Computed values

* Y diffusion along the coincidence interface of Rh(111) with Al-terminated α-Al₂O₃(0001), surface cell ratio 3:1, misorientation 30°, ε1 = -2.2% and ε2 = -2.2% in Al₂O₃: r2SCAN (remark: this method missed its lab check; an idealized interface; the cell's two interfaces act on each other across the thin layer) energy of Y in the substitutional position above its ground-state configuration there 0.10 eV, energy of the Y_Rh–v_Rh pair above the most favourable Y configuration there 0.00 eV